First-principles data

Crystal; System; Theory; Remark; Result
amorphous Ga-Zn oxide (Ga:Zn = 5:1); "O atom (neighbours Ga at 1.81 Å (which has 4 O), Ga at 1.84 Å (4 O), Zn at 2.12 Å (5 O); 2.68 Å from the defect) at an O vacancy holding one H (charge +1; as H on metal; the missing O was bonded to 3 Ga; nearest metals Ga at 2.0 Å, Ga at 2.4 Å, Ga at 2.5 Å, Ga at 3.1 Å and Zn at 3.5 Å)"; HSE06 ΔSCF on r²SCAN geometries; "not checked against measurements; a learned potential made the glass; without the cell's charged background, about 0.2 eV higher per unit of positive charge"; core-electron binding energy shift ΔCEBE of O 1s from the O mean in the defect-free film -0.18 eV
Cl-for-Co substitution at the fluorite CoSi₂ Σ3 (112)[11̄0] STGB; solute concentration at the boundary of 1 atom/1.04 nm²; PBEsol; "not checked against measurements; the fracture surfaces are metastable"; ΔW_sep per solute atom (Rice-Wang), solute at the most stable site of either fracture surface, negative for embrittlement -4.65 eV